{"formula": "tetragonal CdBeSi2As4", "sg": "I-4", "case": "Al incorporated on the Cd sublattice, 1 in 4", "xc": "HSE06", "calculated widest band gap in the vicinity of the Fermi level [eV]": 1.523, "calculated energy gap between occupied and unoccupied states [eV]": 0.000}
{"formula": "CdSiSb2", "sg": "I-42d", "case": "Ga substituting for Si, 1 in 8", "xc": "HSE06", "calculated widest band gap in the vicinity of the Fermi level [eV]": 0.824, "calculated energy gap between occupied and unoccupied states [eV]": 0.000}